With PBEsol, we obtain for the (110) intermetallic Ti2WCu surface [P4/mmm] (slab thickness = 6.7 Å) an electron work function of 4.51 eV.
Calculations on the (100) surface of Cr8Co [I4/mmm] (8.4 Å film) with PBEsol (remark: doubtful) yield an electron work function of 3.87 eV.
Calculations on a (001)-oriented surface of hafnium sulfide Hf4S [P2/c] (slab thickness = 8.6 Å) with LDA yield an electron work function of 3.50 eV.
Calculations on the (110) RuPd5GeSi2 surface [Amm2] (slab thickness = 6.9 Å) with HSE06 yield an electron work function of 4.59 eV.
With r2SCAN, we obtain for the (101) intermetallic RhIn2 surface [I4/mcm] (slab thickness = 6.4 Å) an electron work function of 4.45 eV.
Calculations on a thin (101)-oriented layer of tantalum boride Ta3B2 (thickness: approx. 9 Å) with PBEsol yield an electron work function of 4.02 eV.
Calculations on the (001) surface of Co2Ni8Zn [C2/m] (10.6 Å film) with PBEsol yield an electron work function of 4.66 eV.
Calculations on the (100) intermetallic Y2Pd2In surface [P4/mbm] (slab thickness = 11.5 Å) with MS-B86bl yield an electron work function of 3.06 eV.